Calculated properties

I-doped Ta(110) (one substitutional dopant, site 2.2 Å below the surface) was studied in r2SCAN+rVV10 on rescaled rev-vdW-DF2 geometries (remark: the same calculation in rev-vdW-DF2 missed its lab check on pure metals), where its energy to replace one tantalum atom with iodine, referred to gaseous HI less half a molecule of H2 and to solid tantalum equals 2.42 eV and its solute segregation energy (zero at the corresponding site 4.6 Å deep, negative where this site is more stable) equals 0.62 eV.
Within ωB97M-V/SMD//B3LYP-D4 with no outer waters, the neutral complex [Cd(SO4)(H2O)5] in water (octahedral, singlet, ligand bound by 1 sulfuryl O; ligand, in any protonation state: sulfate) is found to have a partial charge on Cd from IAO population analysis of 1.59 e, a total IAO charge on coordinated SO4 of -1.73 e, a mean IAO fragment charge per aquo ligand of 0.03 e and an intrinsic atomic orbital (IAO) charge of the most positive hydrogen of 0.433 e.
Within transition-state theory on r2SCAN+rVV10, tetrakis(dimethylamido)zirconium adsorbed on a full inhibitor layer of acetylacetone (enol) (bound by Hacac → C5H7O2* + ½ H2; 2.7 per nm²) on bare Cu(111) (1.48 nm² cell, gas at 10 Pa) (remark: not checked against measurements; with estimated vibrations) is found to have a log10(equilibrium coverage) of the molecularly adsorbed species at 250 °C, as a fraction of sites and with reactions neglected of -9.1.
the neutral complex [Hf(SO3)(OH)2(H2O)3] in water (pentagonal bipyramidal, singlet, ligand bound by 2 O; ligand, in any protonation state: sulfite) was studied in ωB97M-V/SMD//B3LYP-D4 with no outer waters, where its partial charge on Hf from IAO population analysis equals 1.67 e, its total IAO charge on coordinated SO3 equals -1.31 e, its mean IAO fragment charge per aquo ligand equals 0.20 e, its mean IAO charge of the hydroxo ligands equals -0.48 e and its intrinsic atomic orbital (IAO) charge of the most positive hydrogen equals 0.443 e.
Within r2SCAN with semicore states, an In atom (bonded to 6 O at 2.09 to 2.61 Å) in a-InGaZnO (In:Ga:Zn = 2:1:2) (pristine, quenched model 3) (remark: such values missed their lab check, which had only other elements; a learned potential made the glass) is found to have a C_Q(¹¹⁵In) of -251 MHz.
an unsupported w-AlN(10-10) film (P6_3mc, 6 cation layers) (2×1 surface unit cell, area 31 Å², H2O adsorbed on both sides, 4 on each) was studied in r2SCAN+rVV10 (remark: not checked against measurements), where its separation of cation layers 1 and 2 (layer 1 outermost, mean of the two faces) equals 3.475 Å, its separation of cation layers 2 and 3 (layer 1 outermost, mean of the two faces) equals 2.682 Å and its separation of cation layers 3 and 4 (layer 1 outermost, mean of the two faces) equals 2.686 Å.
Within DFT-HSE06, a Sr-for-Hf substitution in monoclinic HfO2 (P2_1/c, monoclinic) (overall spin moment 0 μB when the defect charge is 0, 1 μB when it is -1, metastable arrangement when it is -1) (remark: one charge is never the lowest (negative U); the carrier changes its orbital on the way; one vibration describes it poorly; from an extrapolated curve; such barriers missed their lab check, and real ones can be far lower) is found to have a classical electron-capture energy barrier from the crossing of the configuration-coordinate curves, initial charge 0 of 0.02 eV and a Marcus-theory energy barrier to electron capture, initial charge 0 of 0.03 eV.
N on O's site in amorphous InGaZnO4 (at an O site originally bonded to Ga at 1.89 Å, Zn at 1.95 Å, In at 2.12 Å, Fermi level at the conduction band minimum, against ½N2 and ½O2) was studied in DD-PBE0 (remark: a learned potential made the glass; not checked against measurements, and a related check on crystals missed; one site in one model), where its formation energy in charge state -1 equals 3.45 eV.
Within PBEsol on r2SCAN+rVV10 geometries, anatase TiO2 with 4 Sc for Ti and 4 Ta for Ti in 8 formula units (lowest arrangement found, stress-free, space group P2/c, the ideal anatase cell's axes a ≤ b) (remark: not checked against measurements) is found to have an average oxygen Born charge along a of -2.66 e, a bb component of the Born effective charge tensor averaged over O sites of -2.66 e and a Born effective charge along c averaged over all O ions of -2.49 e.
the reaction Ni(tmeda)Cl* + Al(C2H5)3Cl* → Ni(tmeda)(C2H5)Cl* + Al(C2H5)2Cl* on Al/Ni-terminated NiAl(110) (tmeda: tetramethylethylenediamine) was studied in rev-vdW-DF2 (remark: this method puts whole depositions too far uphill), where its reaction energy with each species adsorbed separately equals 0.36 eV.
Within DD-r2SCAN, a defect pair of a vacancy and interstitial H in Si (global-minimum configuration found for each charge state) (remark: the spin is unsure) is found to have a (0/-1) charge transition level above the VBM of 0.74 eV, a shift per unit pressure of the (0/-1) defect level measured from the valence band edge, ET − EV of 8 meV/GPa and a rate of change with pressure of EC − ET for the (0/-1) level of -25 meV/GPa.
A recoiling Si atom in SiGe (F-43m, cubic) (one 11.9 eV recoil event along [-1 1 0.2] in a 144-atom cell at 0 K, 4-fold coordinated by Ge, launched 43° from the vector to a bonded neighbour, initial line of flight passing 0.5 Å from the Si atom 3.9 Å ahead) was studied in HSE06 on r2SCAN geometries (remark: not checked against measurements), where its stored energy E_stored of the displacement damage after structural relaxation equals 7.22 eV.
the gas-phase reaction POCl3 + H2O → POCl2(OH) + HCl was studied in transition-state theory on r2SCAN-D4//PBE0-D3(BJ) (remark: not checked against measurements; the barrier from the reactants' complex may be much higher), where its log10 of the pseudo-first-order rate constant in s⁻¹ at 100 Pa of co-reactant and 200 °C equals -13.0, its log10 of the pseudo-first-order rate constant in s⁻¹ at 100 Pa of co-reactant and 300 °C equals -10.3 and its log10 of the pseudo-first-order rate constant in s⁻¹ at 100 Pa of co-reactant and 400 °C equals -8.3.
Within r2SCAN with a full core hole, an O atom (neighbours Ga at 1.84 Å (which has 4 O), Ga at 2.01 Å (5 O), In at 2.08 Å (6 O); 2.77 Å from the defect) at an O vacancy (charge +2; the missing O was bonded to 2 In and 1 Ga; nearest metals In at 2.1 Å, In at 2.4 Å, Ga at 2.6 Å, Ga at 3.6 Å and In at 3.7 Å) in amorphous In-Ga oxide (In:Ga = 1:1) (remark: such values missed their lab check; a learned potential made the glass; includes a lasting rearrangement of the glass) is found to have an O K-edge XANES onset shift (same atom, with defect minus without) of -0.56 eV and a change in oxygen K-edge X-ray absorption centroid energy from that of the same atom without the defect of -0.11 eV.
A free-standing 0.62 nm diameter [110] nanowire of CoSi2 (Fm-3m) (9 atoms per repeat, as Co3Si6) was studied in DFT-r2SCAN, where its broken-bond fraction of the ideal bulk-truncated structure (bulk bonds ≤ 2.76 Å) equals 36 % and its fraction of undercoordinated atoms in the ideal bulk-cut structure equals 100 %.
Within DFT-PBEsol, a Mg-for-Al substitution in AlSb (in the q = -1 charge state) is found to have a Mg-Sb bond length (4 nearest Sb atoms) of 2.74 Å and a spring constant along the Mg–Sb axis for each of the 4 nearest Sb atoms of 4.2 eV/Å².
Within r2SCAN on HSE06 geometries, a defect pair of a vacancy on the Ga sublattice and a vacancy on the P sublattice in GaP (charge -3, spin 1/2, about Cs symmetry, nucleus: P with 4 Ga at 2.35 to 2.39 Å, 2.39 Å from the atom with the most spin, mean of 2 alike) (remark: the isotropic part lacks core polarization) is found to have an isotropic ³¹P hyperfine coupling constant of 130 MHz and a dipolar ³¹P hyperfine coupling T (A∥ = A_iso + 2T) of 14.8 MHz.
Mo(CO)4 adsorbed on Mo(111) was studied in rev-vdW-DF2 (remark: this method missed its lab check), where its formation energy relative to Mo(s), CH4(g), H2O(g) and H2(g) equals 3.57 eV.
Within ωB97M-V//ωB97X-D3(BJ), dissociative electron ionisation of an isolated MoCl2 molecule into MoCl⁺, atomic chlorine and 2 outgoing electrons (remark: not checked against measurements) is found to have a 0 K thermochemical threshold energy of 11.93 eV.
Within DFT-PBEsol, the (210) RuAl surface (Pm-3m, cubic) (vicinal of (110), no reconstruction, lowest-energy step termination at mid-range μ in PBEsol, lowest CN = 8 (Al), Al step excess of +0.5 atoms per period over bulk and terrace contributions) (remark: not checked against measurements) is found to have a γ_surf (chemical potentials midway between the pure elements' limits) of 2.2 J m-2.
Within PBEsol on rescaled r2SCAN geometries (VASP), Si on Al's site at the intrinsic stacking fault on (111) in AlP (F-43m, cubic) (net charge +1, measured from its energy in the bulk on whichever side of the polar fault is lower in energy) (remark: not checked against measurements; uncertain by about 0.005 eV from the potential step across the fault) is found to have a relative energy of the site with local hexagonal stacking 0.4 Å from the fault midplane on the cation-face side of 0.054 eV, an E_site (hexagonal stacking, 2.8 Å from the fault midplane toward the anion face) of 0.080 eV and a site energy at 3.6 Å from the fault center toward the cation face (cubic stacking) of 0.011 eV.
the aqueous cleavage of the Si-O bond of Si(OH)-O at a corner of the cube Si8O12, whose other corners bear H (a cluster model of SiO2) by F⁻ (associative attack at 1 molar etchant, with 3 more water molecules included explicitly) was studied in r2SCAN-D4/SMD//B3LYP-D4 (remark: this method missed its lab check), where its ΔG of the reactant complex vs. separated reactants (25 °C) equals -6.4 kJ mol⁻¹, its ΔG_TS1 relative to the sum of the isolated reactants (Si–F bond making, T = 25 °C) equals 112.6 kJ mol⁻¹, its Gibbs free energy change for forming the intermediate adduct from the separated reactants at 25 °C equals -0.3 kJ mol⁻¹, its G_rel(TS2) at 25 °C (Si–O bond rupture, isolated reactants = 0) equals 53.7 kJ mol⁻¹ and its G(product complex) − G(separated reactants) at 25 °C equals 13.6 kJ mol⁻¹.
Within HSE06-D3(BJ)//r2SCAN+rVV10, the reaction SiH4(g) → SiH3* + H* (dissociative adsorption) at the two atoms of one dimer (bare Si and bare Si) on clean Si(001)-(2×1) with a single substitutional Sb in the top layer, at the nearest equivalent site not directly bonded to the reaction site (2.36 nm² surface cell) (remark: r2SCAN+rVV10 missed its lab check on barriers) is found to have an energy barrier measured from the adsorbed state of 0.25 eV, a ΔE‡ measured from the infinitely separated reactants of -0.23 eV, an Ea,rev of 2.16 eV and an energetic span of the reaction path (largest rise from any state to a later one) of 0.25 eV.
Within ωB97M-V//r2SCAN+rVV10, the reaction O-H* + SiH3(NSi2H6) → O-SiH2(NSi2H6)* + H2 (first ligand exchange) on amorphous SiO2 with 4.1 OH per nm² (1.45 nm² cell) (remark: not checked against measurements; one patch of a glass that a learned potential made) is found to have a precursor-state adsorption energy before reaction (negative = bound) of -0.78 eV, a reaction energy after desorption of the gaseous product, relative to the separated reactants of -1.37 eV, an E_rxn at the most stable site found (separated products vs. separated reactants) of -1.61 eV, a reaction energy ΔE, separated reactants → adsorbed products (before desorption) of -1.43 eV and an energy needed to release the adsorbed product into the gas phase of 0.06 eV.